Crystal  Space group  Case  Method  Remark  Result
FeNb4Ta3  P4/mmm  neutral Nb vacancy (V(Nb)) (8-fold site), simulation box of 32 atoms  PBEsol  -  density of electronic states g(E) within roughly 0.4 eV on either side of the Fermi level 1.053 states/eV per atom; spin polarization near EF 3.57 %; largest local magnetic moment (spin contribution) 1.093 μ_B
La2MnIr3Si4  P-4m2  neutral Mn-on-La antisite, 30-atom cell  r²SCAN  -  avg. 1NN radial relaxation around the defect (+ outward, − inward) -0.045 angstrom; maximum change in position of a host atom 0.128 angstrom
SnSr2S3  C2/c  -  PET-OMat-S (machine-learned potential)  -  ΔHf -1.6 eV per atom
GaPd2Mn  P4/mmm  neutral Ga-on-Pd antisite defect (Ga(Pd)), 32 atoms per supercell, pure elements as reference  MACE-MPA-0 (machine-learned potential)  -  defect formation enthalpy ΔHf 0.9 eV
LiFeN  Pmn21  (100) surface, 4.3 Å film  MACE-MPA-0 (machine-learned potential)  -  E_surf 1.3 J m-2
BiSn2Ga2  I4/mmm  -  TASK  -  density of electronic states g(E) within roughly 0.2 eV on either side of the Fermi level 0.523 states/eV per atom
TlFeBr3  Pnma  (010) surface, 3.8 Å film  r²SCAN  -  E_surf 0.1 J m-2
Ti2HfScSb2  I4mm  (100) surface plane, 3.9 Å thick layer  r²SCAN  -  work function φ 3.7 eV
MgAgSn  I4/mmm  neutral Sn vacancy, 30-atom cell, from the pure elements  r²SCAN  -  defect formation enthalpy ΔHf 0.5 eV
Sn6Nb6Sr  P6/mmm  neutral Sr-on-Sn antisite defect (Sr(Sn)) (site 3 of 3), 26 atoms per supercell, pure elements as reference  HSE06  doubtful: it includes the strain energy of another functional's geometry  defect formation enthalpy ΔHf 1.5 eV
ordered Mg0.25Cd0.75S0.5Te0.5  Cm  -  r²SCAN  -  unit-cell parameter a 14.43 angstrom; lattice constant b 4.372 angstrom; c lattice constant 7.546 angstrom; calculated density 4.839 g/cm³; mean NN distance 2.590 angstrom; conventional-cell β 101.0 °
α′-gallium(III) sulfide  Cc  Re dopant on a Ga site (Re(Ga)) (site 2 of 2), substitution level 1/12  r²SCAN  -  unit-cell parameter a 11.28 angstrom; lattice constant b 6.474 angstrom; c lattice constant 7.096 angstrom; relative change in mean atomic volume 0.721 %
Zr3N2  R3m  -  PET-OMat-S (machine-learned potential)  doubtful: the cell is unstable against strain in DFT  bulk modulus B0 165 GPa
L12 TiCo3  Pm-3m  Mn substituting for Ti, 1 in 8  PBEsol  -  ΔE_sub 1.0 eV
Al4CoIr2  R-3m  (0001) surface plane, 13.3 Å thick layer  r²SCAN+rVV10  -  work function φ 4.6 eV
ZrIn2Cl6  C2/m  (001) surface plane, 17.2 Å thick layer  PBEsol  -  ionization energy 6.7 eV
Zn6NiMn  P4/mmm  neutral Mn vacancy (V(Mn)), simulation box of 32 atoms  r²SCAN  -  avg. 1NN radial relaxation around the defect (+ outward, − inward) -0.030 angstrom; maximum change in position of a host atom 0.130 angstrom
BaRbBr3  Pmmn  (100) surface plane, 12.2 Å thick layer  PBEsol  -  E_vac − E_CBM 1.5 eV
RbCl2F  P4/mmm  -  WC  -  me* 0.45 mₑ
Y8Ge3TeSe4  R-3m  neutral Ge self-interstitial (Ge(i)), 32 atoms per supercell, pure elements as reference  MACE-MPA-0 (machine-learned potential)  -  defect formation enthalpy ΔHf 2.4 eV
Y2O2Cl5  Cmmm  -  MACE-MPA-0 (machine-learned potential)  -  ΔHf -1.8 eV per atom
Y8C3NS4  R-3m  neutral S vacancy (V(S)) (site 1 of 2), 32 atoms per supercell, pure elements as reference  SOGGA  doubtful: it includes the strain energy of another functional's geometry  defect formation enthalpy ΔHf 4.7 eV
Hg5CdSe2Te4  Cm  neutral Hg-on-Se antisite defect (Hg(Se)) (next to 4 Hg), 36 atoms per supercell, pure elements as reference  HSE06  doubtful: it includes the strain energy of another functional's geometry  defect formation enthalpy ΔHf 2.2 eV
HgZn2S3  R3  neutral Hg vacancy (site 2 of 2), 24-atom cell, from the pure elements  HSE06  doubtful: it includes the strain energy of another functional's geometry  defect formation enthalpy ΔHf 3.7 eV